Simulation summary

crystal, space group, case, method, ¹⁴N quadrupole coupling constant e²qQ/h [MHz], integrated spin magnetization in the atom's Voronoi volume [electrons]
wurtzite AlN, P63mc, "Li on Al's site next to a vacancy of N, charge 0, spin 1/2, about Cs symmetry, nucleus: N with 4 Al at 1.85 to 1.91 Å, 1.85 Å from the atom with the most spin, mean of 2 alike, the higher in isotropic coupling's size of 2 such", r2SCAN on HSE06 geometries, 0.34, 0.032